Computed values

Re substituting for Si in Pt2Si [I4/mmm] (1 in 8) was studied in v2-sregTM, where its DOS within ~0.4 eV of EF equals 0.354 states/eV per atom, its spin polarization near the Fermi level equals 13.59 %, its total spin magnetic moment of the cell equals 1.937 Bohr magnetons and its maximum site-projected spin moment equals 1.463 Bohr magnetons.
Gd at the Hf position (8-fold site) in Hf5Si3 [P6_3/mcm] (1/20 substitution) was studied in DFT (PBEsol), where its DOS within ~0.4 eV of EF equals 0.497 states/eV per atom, its spin polarization near the Fermi level equals -1.70 %, its total spin magnetic moment of the cell equals 7.07 Bohr magnetons and its maximum site-projected spin moment equals 7.000 Bohr magnetons.
Hf3P [I-4] was studied in OFR2, where its DOS within ~0.4 eV of EF equals 0.668 states/eV per atom.
La3MnRu5Sb6 [P2] (widely separated impurity pair) was studied in AM05, where its DOS within ~0.4 eV of EF equals 0.761 states/eV per atom, its spin polarization near the Fermi level equals -12.46 %, its total spin magnetic moment of the cell equals 5.998 Bohr magnetons and its maximum site-projected spin moment equals 3.406 Bohr magnetons.
Within DFT (r2SCAN), a neutral Pt-on-Se antisite (site 3 of 5) in Pt4SSe5Te2 [P1] (24-atom cell) is found to have a DOS within ~0.4 eV of EF of 0.217 states/eV per atom.
Y6Ge2SbSe3 [P-1] was studied in hybrid DFT (HSE06), where its DOS within ~0.4 eV of EF equals 0.175 states/eV per atom.
Within DFT (PBEsol), Co substituting for Ni (6-fold site) in La7Ni16 [Fmm2] (1 in 32) is found to have a DOS within ~0.4 eV of EF of 0.677 states/eV per atom.
Ta4FeP [P4/mcc] was studied in DFT (LDA), where its DOS within ~0.4 eV of EF equals 0.856 states/eV per atom.
Within SOGGA11, Ag at the Au position in fluorite-type AuAl2 (1/8 substitution) is found to have a DOS within ~0.4 eV of EF of 0.300 states/eV per atom.
Within r2SCAN+rVV10, Ti2Co3Si [P6_3/mmc] is found to have a DOS within ~0.4 eV of EF of 0.955 states/eV per atom.
UO2 [Fm-3m] was studied in OFR2 (remark: doubtful), where its DOS within ~0.4 eV of EF equals 1.488 states/eV per atom and its spin polarization near the Fermi level equals 91.46 %.
Li at the Pd position in CaPdAgZn [R3m] (1/8 substitution) was studied in DFT (PBEsol), where its DOS within ~0.4 eV of EF equals 0.414 states/eV per atom.
Within r2SCAN+SOC, Nb10Si6C [P-31m] is found to have a DOS within ~0.4 eV of EF of 0.447 states/eV per atom.
Mn at the Ta position in TaAl2 [Pnma] (1/8 substitution) was studied in DFT (r2SCAN), where its DOS within ~0.4 eV of EF equals 0.351 states/eV per atom, its spin polarization near the Fermi level equals -4.14 %, its total spin magnetic moment of the cell equals 3.381 Bohr magnetons and its maximum site-projected spin moment equals 3.383 Bohr magnetons.
Within r2SCAN+SOC, Ta at the Nb position in ZrNb2P [Cmcm] (1/12 substitution) is found to have a DOS within ~0.4 eV of EF of 0.469 states/eV per atom.
Within DFT (PBEsol), Rh substituting for Ru in RuO2 [P42/mnm] (1 in 8) is found to have a DOS within ~0.4 eV of EF of 0.607 states/eV per atom.
Within DFT (LDA), Ir at the Al position in NiAs-type AlP [P6_3/mmc] (1/24 substitution) is found to have a DOS within ~0.4 eV of EF of 0.179 states/eV per atom.
SrCuGe [P6_3/mmc] was studied in PBEsol+D3, where its DOS within ~0.4 eV of EF equals 0.668 states/eV per atom.
Within HSE06+D3(BJ), ZrTiTe4 [P2/m] is found to have a DOS within ~0.4 eV of EF of 0.239 states/eV per atom.
Within DFT (r2SCAN), Rh2Ni2Cu3 [C2/m] is found to have a DOS within ~0.4 eV of EF of 0.789 states/eV per atom, a spin polarization near the Fermi level of -43.23 % and a maximum site-projected spin moment of 0.878 Bohr magnetons.
Within vdW-DF2, MgScCuZn [F-43m] is found to have a DOS within ~0.4 eV of EF of 0.524 states/eV per atom.
Within v2-sregTM, a neutral C interstitial in HfZrCSb [P6_3mc] (supercell of 32 atoms) is found to have a DOS within ~0.4 eV of EF of 0.435 states/eV per atom.
Within DFT (PBEsol), neutral O at an interstitial site in Fr2KAgF6 [Fm-3m] (supercell of 30 atoms) (remark: doubtful: the cell isn't fully relaxed) is found to have a DOS within ~0.4 eV of EF of 0.460 states/eV per atom.
Pd12AuIn3 [P4/mmm] was studied in rev-vdW-DF2, where its DOS within ~0.4 eV of EF equals 0.821 states/eV per atom.
Within vdW-DF-C09, a neutral H interstitial in TaRh2Ni [P4/mmm] (32-atom cell) is found to have a DOS within ~0.4 eV of EF of 0.625 states/eV per atom.
Within OFR2, V2NbTa2C5 [R-3m] is found to have a DOS within ~0.4 eV of EF of 0.430 states/eV per atom.
A neutral In monovacancy (site 3 of 3) in In5S7 [C2/m] (supercell of 36 atoms) was studied in DFT (PBEsol), where its DOS within ~0.4 eV of EF equals 0.093 states/eV per atom.
Within DFT (r2SCAN), Pd5AuCu2 [I4/mmm] is found to have a DOS within ~0.4 eV of EF of 0.817 states/eV per atom.
S at the Te position in ScPd5Te [P4/mmm] (1/4 substitution) was studied in hybrid DFT (HSE06), where its DOS within ~0.4 eV of EF equals 0.258 states/eV per atom.
In at the Zn position in Ca2Mg3Zn [R-3m] (1/4 substitution) was studied in hybrid DFT (HSE06), where its DOS within ~0.4 eV of EF equals 0.523 states/eV per atom.
Within DFT (LDA), Fe substituting for Hf in AlB2-type HfB2 [P6/mmm] (1 in 8) (remark: doubtful) is found to have a DOS within ~0.4 eV of EF of 0.265 states/eV per atom, a total spin magnetic moment of the cell of 0.001 Bohr magnetons and a maximum site-projected spin moment of 0.001 Bohr magnetons.
SrIrCuZn [R3m] was studied in DFT (PBEsol), where its DOS within ~0.4 eV of EF equals 0.460 states/eV per atom.